DFT results

Si(111) whose top-layer Si atoms each carry one H, etch step (*Si)SiCl3 + HF(g) + H2O(g) → *SiH + H2O(g) + SiCl3F(g) (HF breaking the last Si-Si back bond, with H2O as the proton's relay), 1.15 nm² surface cell; rev-vdW-DF2//r²SCAN+rVV10 (remark: r2SCAN+rVV10 missed its lab check on barriers; a higher saddle may lie on the way; the saddle covers only a later part of the step); activation energy from the adsorbed state 1.87 eV; ΔE_TS (relative to the separated reactants) 1.15 eV